Q: What does r2SCAN give for interstitial O in amorphous In-Ga-Zn oxide (In:Ga:Zn = 4:1:1) (at a site where it rests at charge 0 as a peroxide ion, with O bonded to Ga at 1.94 Å, Zn at 2.11 Å, In at 2.47 Å, and O bonded to In at 2.25 Å, In at 2.29 Å, Fermi level at the conduction band minimum, against ½O2) (remark: a learned potential made the glass; not checked against measurements, and a related check on crystals missed; a single hole may be bound too weakly; one site in one model)?
A: The formation energy (charge -1) is 0.05 eV.

Q: What does scalar-relativistic r²SCAN give for a single gas-phase pair of neutral Ga and Ge atoms (lowest electronic state found, spin-unrestricted)?
A: The net number of unpaired spins (0.6 Å apart) is 1, the net number of unpaired spins (0.7 Å apart) is 1, the net number of unpaired spins (0.8 Å apart) is 1, the net number of unpaired spins (0.9 Å apart) is 1, the net number of unpaired spins (1 Å apart) is 1 and the net number of unpaired spins (1.1 Å apart) is 1.

Q: What does scalar-relativistic Hartree-Fock give for a single gas-phase pair of neutral Cl and W atoms (lowest electronic state found, spin-unrestricted) (remark: unlike r2SCAN's)?
A: The net number of unpaired spins (1.4 Å apart) is 3 and the net number of unpaired spins (1.6 Å apart) is 5.

Q: What does r²SCAN + T-matrix and Boltzmann transport give for substitutional Ca on the Hf site (Ca_Hf) in monoclinic hafnium dioxide (charge -2, no free-carrier scattering, 1e20 defects/cm³) (remark: this method missed its lab check on dopants that give free carriers; the host's anharmonic force constants fit less well than usual)?
A: The mean phonon-defect scattering rate from the mass change alone (1.5 THz) is 0.62 ns⁻¹, the mean phonon-defect scattering rate from the mass change alone (2 THz) is 1.9 ns⁻¹, the mean phonon-defect scattering rate from the mass change alone (3 THz) is 11 ns⁻¹, the mean phonon-defect scattering rate from the mass change alone (4 THz) is 36 ns⁻¹, the mean phonon-defect scattering rate from the mass change alone (6 THz) is 50 ns⁻¹ and the mean phonon-defect scattering rate from the mass change alone (8 THz) is 23 ns⁻¹.

Task: estimate the PBEsol (partly with r²SCAN force constants) + T-matrix and Boltzmann transport result for substitutional W on the B site (W_B) in c-boron monoarsenide (charge -1, W relaxed off the site, like an interstitial beside a vacancy, no free-carrier scattering) (remark: the same calculation in r2SCAN missed its lab check on dopants that give free carriers; rough, as its electronic state depends on the k-points; sensitive to a small gap between the defect's levels).
Answer: lattice thermal conductivity at 300 K (1e17 defects/cm³) 1190 W/(m K), lattice thermal conductivity at 300 K (1e18 defects/cm³) 830 W/(m K), lattice thermal conductivity at 300 K (1e19 defects/cm³) 254 W/(m K) and lattice thermal conductivity at 300 K (1e20 defects/cm³) 65.1 W/(m K)

Q: What does a mean-field microkinetic model on rev-vdW-DF2 (worse than guessing on published processes) give for an AB-type thermal ALD process (A = Ti(CH3)Cl3, B = Si3H8) for TiSi2 on Si-terminated TiSi2(111) in the C54 structure (doses: 10 Pa for 2 s then 100 Pa for 10 s, with 5 s purges) (remark: this model missed its lab check; the model has no sink for the precursor's carbon, so any that stays limits growth; saturation is unsure, as dense layers rebuild the surface; no growth of TiSi2, with solid C favoured; that may be false, as this functional puts deposition too far uphill)?
A: The net Si growth per cycle (100 °C) is 0.00 atoms/nm², the net Ti growth per cycle (100 °C) is 0.00 atoms/nm², the net Si growth per cycle (200 °C) is 0.00 atoms/nm², the net Ti growth per cycle (200 °C) is 0.00 atoms/nm², the net Si growth per cycle (300 °C) is 0.00 atoms/nm² and the net Ti growth per cycle (300 °C) is 0.00 atoms/nm².

Task: estimate the LAK on r²SCAN geometries result for a Ga atom (bonded to 4 O; 2.51 Å from the defect) at interstitial H (charge -1; as a hydroxyl; nearest metals Ga at 2.3 Å, Ga at 2.5 Å, In at 2.7 Å, In at 2.9 Å and Ga at 2.9 Å) in amorphous InGaZnO4 quenched at 3 K/ps (remark: such values missed their lab check; a learned potential made the glass; it may ionize in a larger cell; metals trap two of the electrons, and in HSE06 such forms are almost never as stable as charge +1; includes a lasting rearrangement of the glass).
Answer: quadrupole coupling C_Q of ⁷¹Ga -16.8 MHz

Task: estimate the optB88-vdW//rev-vdW-DF2 result for splitting of RuH2(PF3)3* into co-products RuH2(PF3)2* and PF3* on the (0001) face of ruthenium (remark: this method puts whole depositions too far uphill; a ligand is bound by another atom than usual).
Answer: reaction energy (each species adsorbed separately) -0.36 eV